Computed values

PBEsol predicts that GaBNSb (P3m1) has a volume of 15.0 Å³ per atom. vdW-DF-cx gives a two-dimensional crystal of Mo₂S₃Se (+2% biaxial strain in its plane) (remark: doubtful) an electron affinity of 4.64 eV.